Relaxed structures from a DFT study of P on Si's site next to Ti on Hf's site in HfSiO4 (I41/amd)

They can include metastable forms, forms that only their symmetry keeps from distorting, and reference structures, such as a clean host or a free molecule. Many lattices were held, and may come from another functional. Learned potentials proposed many of the starting structures, and made any amorphous part.

A supercell with the defect (29 Hf, 120 O, 1 P, 29 Si and 1 Ti atoms, charge -2, net moment 1 μB), relaxed in HSE06:
180
Lattice="9.8718 3.2906 8.9562 3.2906 -9.8718 -8.9562 -3.2906 9.8718 -8.9562" pbc="T T T"
O 0.016 0.435 -16.75
Si 0.012 1.65 -15.67
O 1.242 -1.653 -15.267
O 1.227 1.649 -14.591
Hf 3.314 1.643 -14.175
O 3.286 -0.431 -13.77
O -0.009 3.723 -13.112
Si 3.295 -1.646 -12.692
Hf 0.004 1.646 -12.692
O 2.071 -4.939 -12.27
O 2.071 1.664 -12.265
O 4.489 1.682 -12.269
O 4.479 -1.658 -11.59
O 2.071 -1.636 -11.616
Si 3.28 -4.93 -11.186
Si 3.286 1.666 -11.181
Hf 0 4.937 -11.199
O 0.014 0.43 -10.779
O -0.012 2.855 -10.788
O 6.596 2.892 -10.751
O 6.575 0.46 -10.659
O 3.287 -6.146 -10.106
O 3.271 -3.716 -10.108
O 3.294 0.457 -10.105
O 3.283 2.878 -10.091
Hf 3.287 -8.223 -9.697
Hf 3.305 -1.611 -9.704
Si 0.003 1.646 -9.702
Si 6.584 1.706 -9.653
Hf 3.292 4.967 -9.707
O 1.212 -1.643 -9.295
O 5.348 -1.629 -9.282
O -1.221 4.945 -9.29
O 1.191 4.918 -9.324
O 5.388 4.931 -9.316
O 5.362 -4.912 -8.628
O 1.212 1.674 -8.614
O 5.367 1.724 -8.574
O 7.806 1.691 -8.581
O -1.213 8.218 -8.632
Hf 3.267 -4.917 -8.214
Si 6.583 -1.628 -8.242
Hf 3.292 1.773 -8.172
Si 0 4.928 -8.218
Si 6.581 4.941 -8.215
O 3.275 6.213 -8.037
O 3.302 -7.007 -7.795
O 3.268 -2.83 -7.806
O 3.273 -0.377 -7.794
O 3.293 3.868 -7.763
O 6.582 -2.844 -7.149
O 6.584 -0.415 -7.146
O -0.027 3.712 -7.139
O 6.615 3.731 -7.127
O 0.031 6.139 -7.131
O 6.554 6.146 -7.125
Hf 6.574 -4.928 -6.734
Si 3.272 -1.605 -6.736
Hf -0.006 1.644 -6.717
Hf 6.593 1.665 -6.704
Si 3.297 5.222 -6.676
Hf 0.059 8.222 -6.718
O 2.066 -4.939 -6.325
O 4.493 -4.924 -6.316
O 8.682 1.64 -6.297
O 2.073 1.683 -6.295
O 4.505 1.679 -6.284
O 2.102 8.149 -6.217
O 4.565 8.145 -6.091
O 4.494 -1.632 -5.667
O 8.664 -1.645 -5.665
P 3.317 7.302 -5.702
O 2.067 -1.63 -5.64
O 2.051 4.841 -5.616
O 4.537 4.832 -5.612
O 8.67 4.935 -5.635
Hf 6.579 -1.636 -5.276
Si 3.274 -4.935 -5.238
Si 9.903 1.643 -5.226
Si 3.286 1.657 -5.216
Hf 0.02 4.923 -5.221
Hf 6.572 4.928 -5.221
O 6.575 -6.141 -4.838
O 6.577 -3.716 -4.837
O 0.002 0.427 -4.814
O 6.584 0.439 -4.824
O -0.021 2.848 -4.812
O 6.609 2.855 -4.813
O -0.001 7.002 -4.807
O 6.635 6.988 -4.793
O 3.279 -3.719 -4.16
O 9.874 -3.715 -4.168
O 3.281 0.427 -4.154
O 9.892 0.431 -4.145
O 3.281 2.832 -4.098
O 9.892 2.86 -4.147
O 3.266 6.992 -4.142
O 3.28 9.503 -3.965
Si 6.576 -4.931 -3.751
Hf 3.282 -1.646 -3.755
Hf 9.875 -1.649 -3.744
Si -0.005 1.637 -3.729
Si 6.59 1.645 -3.731
Hf 3.29 4.884 -3.704
Si 6.593 8.219 -3.737
O 5.358 -1.618 -3.395
O 7.797 -1.618 -3.397
O 1.221 -1.643 -3.311
O 1.206 4.919 -3.303
O 5.375 4.912 -3.3
O 7.806 4.908 -3.307
O 5.353 -4.944 -2.686
O 7.795 -4.938 -2.681
O 5.368 1.655 -2.662
O 7.807 1.655 -2.659
O 1.211 1.641 -2.649
O 5.395 8.199 -2.647
O 7.806 8.231 -2.648
Hf 3.29 8.334 -2.36
Hf 9.863 -4.947 -2.259
Si 6.579 -1.622 -2.332
Hf 3.292 1.635 -2.231
Hf 9.881 1.64 -2.237
Si 6.591 4.918 -2.228
O 3.291 6.153 -1.863
O 3.307 -2.856 -1.84
O 9.841 -2.853 -1.84
O 3.297 -0.435 -1.837
O 9.848 -0.434 -1.828
O 3.284 3.718 -1.807
O 6.575 -2.851 -1.305
O 6.585 -0.401 -1.269
O 6.599 6.131 -1.15
O 6.577 10.307 -1.154
O 6.583 3.706 -1.141
Si 3.284 4.969 -0.76
Hf 6.569 8.216 -0.756
Si 3.297 -1.647 -0.749
Si 9.832 -1.649 -0.738
Hf 6.586 1.625 -0.735
O 11.1 -4.912 -0.323
O 2.078 1.637 -0.334
O 4.5 1.637 -0.343
O 8.663 1.646 -0.337
O 4.524 8.237 -0.33
O 11.071 -1.656 0.321
O 4.491 -1.631 0.346
O 4.499 4.947 0.327
O 8.658 4.916 0.333
O 8.642 -1.638 0.365
Ti 6.535 -1.626 0.457
Si 3.293 1.641 0.746
Si 9.874 1.644 0.746
Hf 6.579 4.904 0.753
Hf 6.598 11.513 0.754
O 6.577 0.367 1.098
O 6.577 2.803 1.166
O 6.595 6.995 1.153
O 6.597 9.435 1.153
O 3.294 0.429 1.827
O 9.875 0.432 1.827
O 3.29 2.863 1.815
O 9.875 2.861 1.823
Hf 9.824 -1.648 2.238
Si 6.58 1.545 2.226
Si 6.595 8.215 2.225
O 5.365 4.927 2.638
O 7.789 4.919 2.639
O 5.359 1.599 3.299
O 7.803 1.594 3.296
O 7.802 8.225 3.314
Hf 9.851 1.631 3.735
Si 6.577 4.919 3.73
O 9.913 -0.432 4.149
O 6.584 3.726 4.813
Hf 6.58 1.535 5.248
O 8.672 1.656 5.638
O 8.66 4.939 6.312
Si 9.876 1.648 6.722
O 9.878 2.862 7.804
